First-principles data

* a free-standing (100) film of 7 cation layers cut from tetragonal (P42/nmc) ZrO2, indexed on a 3.6 × 3.6 × 5.2 Å cell, bare: r²SCAN+rVV10 (remark: not checked against measurements) surface stress along the cell's 5.20 Å edge (positive if tensile) -1.83 N/m, surface stress perpendicular to the cell's 5.20 Å edge (positive if tensile) 6.80 N/m, magnitude of the shear surface stress along the cell's 5.20 Å edge 0.04 N/m
* vacuum-separated HfO2 (110) slab containing 4 cation planes and constructed from the nonpolar orthorhombic structure (space group Pbcn), Miller indices referred to a 4.9 × 5.7 × 5.2 Å cell, clean surface: r²SCAN+rVV10 (remark: not checked against measurements) surface stress along the cell's 5.20 Å edge (positive if tensile) -3.08 N/m, surface stress perpendicular to the cell's 5.20 Å edge (positive if tensile) -0.53 N/m, magnitude of the shear surface stress along the cell's 5.20 Å edge 0.02 N/m